Simulation summary

formula; space group; system; theory; remark; result; experiment
cesium thallium antimonide (Cs₂TlSb); P2₁/m; substitutional In impurity at the Tl site, dopant: In, 12.5%; HSE; -; "a-axis lattice constant 7.879 Å; cell parameter along the b axis 4.769 Å; c 11.30 Å; doped-site bond distance d_avg, averaged over the 2 nearest neighbours 2.934 Å; per-atom volume change ΔV/V0 -0.207 %"; -
BaCuSn; P-6m2; -; r²SCAN; -; "a-axis lattice constant 4.496 Å; c 5.165 Å"; -
tantalum manganese boride (TaMnB₄); P6/mmm; substitutional Co impurity at the Mn site, 1 out of 8; GGA-PBEsol; -; "a-axis lattice constant 3.054 Å; c 6.058 Å; doped-site bond distance d_avg, averaged over the 12 nearest neighbours 2.232 Å; per-atom volume change ΔV/V0 -0.538 %"; -
cesium silver bromide (Cs₄AgBr₃); Cmmm; -; HSE; -; "a-axis lattice constant 10.57 Å; cell parameter along the b axis 14.90 Å; c 5.256 Å; density 3.526 g/cc; ⟨dNN⟩ 3.691 Å; avg. distance from Ag to its 6 NNs 3.798 Å"; -
Mn-Fe-Co-Ni compound Mn₂Fe₄Co₃Ni₃; Pm; substitutional Ge impurity at the Ni site (site 2 of 3), 1 out of 12; GGA-PBEsol; doubtful; "a-axis lattice constant 4.912 Å; cell parameter along the b axis 2.456 Å; c 10.77 Å; doped-site bond distance d_avg, averaged over the 12 nearest neighbours 2.509 Å; per-atom volume change ΔV/V0 0.420 %"; -
minium (Pb₃O₄); -; substitutional Rh impurity at the Pb site (6-fold site), 1 out of 12; r²SCAN; -; "a-axis lattice constant 8.824 Å; c 6.531 Å; doped-site bond distance d_avg, averaged over the 6 nearest neighbours 2.008 Å; per-atom volume change ΔV/V0 -3.256 %"; -
beryllium mercury telluride (BeHg₂Te₃); Cmc2₁; -; HSE; -; "a-axis lattice constant 13.17 Å; cell parameter along the b axis 7.622 Å; c 7.213 Å; density 7.273 g/cc; ⟨dNN⟩ 2.570 Å; shortest interatomic distance 2.438 Å"; -
Nb4IrPd3Si4; Pm; Al substituting for Si (site 4 of 4), 1 in 8; r²SCAN; -; "a-axis lattice constant 6.457 Å; cell parameter along the b axis 3.783 Å; c 7.410 Å; doped-site bond distance d_avg, averaged over the 9 nearest neighbours 2.619 Å; per-atom volume change ΔV/V0 0.618 %"; -
Sr4GaSi3; Pmm2; Al substituting for Si (site 1 of 3), 1 in 12; r²SCAN; -; "a-axis lattice constant 4.163 Å; cell parameter along the b axis 4.789 Å; c 11.61 Å; doped-site bond distance d_avg, averaged over the 2 nearest neighbours 2.590 Å; per-atom volume change ΔV/V0 1.235 %"; -
manganese boride (Mn₅B₃); Fmmm; substitutional C impurity at the B site (10-fold site), 1 out of 12; GGA-PBEsol; -; "a-axis lattice constant 7.447 Å; cell parameter along the b axis 7.447 Å; c 9.909 Å; doped-site bond distance d_avg, averaged over the 10 nearest neighbours 2.245 Å; per-atom volume change ΔV/V0 -0.518 %"; -
calcite-type FeBO₃; R3̄c; substitutional Co impurity at the Fe site, 1 out of 8; r²SCAN; -; "a-axis lattice constant 4.618 Å; c 14.46 Å; doped-site bond distance d_avg, averaged over the 6 nearest neighbours 2.021 Å; per-atom volume change ΔV/V0 -0.427 %"; -
Mg3N2; P63/mmc; -; HSE; -; "a-axis lattice constant 3.454 Å; c 12.06 Å; density 2.689 g/cc; ⟨dNN⟩ 2.064 Å; shortest interatomic distance 1.994 Å"; Mg3N2 (Mn2O3 type, Ia-3): density = 2.705 g/cm³ (X-ray)
magnesium lead sulfide (Mg₂PbS₃); P3̄m1; -; HSE; -; "a-axis lattice constant 3.831 Å; c 9.632 Å; density 4.773 g/cc; ⟨dNN⟩ 2.683 Å; shortest interatomic distance 2.627 Å"; -
uranium copper germanide (UCu₂Ge₂); I4/mmm; substitutional Si impurity at the Ge site, 1 out of 10; GGA-PBEsol; -; "a-axis lattice constant 3.964 Å; c 10.25 Å; doped-site bond distance d_avg, averaged over the 5 nearest neighbours 2.345 Å; per-atom volume change ΔV/V0 -0.686 %"; -
TaPtZn2; P4mm; W substituting for Ta, 1 in 8; r²SCAN; -; "a-axis lattice constant 2.847 Å; c 7.347 Å; doped-site bond distance d_avg, averaged over the 12 nearest neighbours 2.792 Å; per-atom volume change ΔV/V0 -0.433 %"; -
yttrium copper antimonide (Y₃Cu₃Sb₄); I4̄3d; substitutional P impurity at the Sb site, 1 out of 16; r²SCAN; -; "a-axis lattice constant 9.530 Å; doped-site bond distance d_avg, averaged over the 3 nearest neighbours 2.454 Å; per-atom volume change ΔV/V0 -1.165 %"; -